First-principles data

Within LDA, MnTe2 (R-3m) is found to have a density of states N(E) averaged over approximately EF ± 0.2 eV of 0.705 states/eV per atom, a spin polarization P close to the Fermi level of -1.51 % and a maximum local spin moment of 3.079 μ_B. As measured, MnTe2 (pyrite, Pa-3) has an ordered moment of 5 μB (for Mn).

Within LDA, Co3Mo2Al (P4/mmm) (lattice fixed to that of Ti3Mo2Al) is found to have a density of states N(E) averaged over approximately EF ± 0.2 eV of 1.541 states/eV per atom, a spin polarization P close to the Fermi level of -38.82 % and a maximum local spin moment of 1.475 μ_B.